Computed values

When MgTa2Pd9 (P4/mmm) is calculated with HSE06, the density of states within about 0.4 eV of the Fermi level is 0.328 states/eV per atom.

We ran HISS on a (100) slab of Mn3Ga2Al (Cmmm) (5.7 Å film) and found that its net magnetic moment is 1.94 μB/atom.

We ran HSE12 on a (010) slab of YNiGa (Pnma) (4.2 Å film) (remark: doubtful: it includes the strain energy of another functional's geometry) and found that its surface energy is 1.43 J/m2.

When a (11-20) slab of pilsenite (Bi4Te3) (11.2 Å film) is calculated with PBEsol, the mean distance to the nearest neighbour is 3.008 Å, the distance between the film's outermost nuclei is 8.777 Å and the shortest distance between two atoms is 2.938 Å.

When Ti3SnC (Pm-3m) is calculated with PBEsol, the volume is 14.8 Å³/atom.

We ran LDA on the (010) surface of Sn5BiSe6 (C2/m) (6.2 Å film) (remark: doubtful) and found that its work function is 4.44 eV.

We ran r2SCAN on a Nb dopant on a W site in Ca2FeWO6 (R3) (1 in 4) and found that its lattice constant a is 5.518 Å, its lattice constant c is 13.42 Å, its mean distance from the doped site to its 6 nearest neighbours is 1.988 Å and its change in volume per atom is 0.969 %.

We ran r2SCAN on a (110) slab of BaZn (Pm-3m) (22.6 Å film) and found that its mean distance to the nearest neighbour is 3.441 Å, its distance between the film's outermost nuclei is 20.36 Å and its shortest distance between two atoms is 3.347 Å.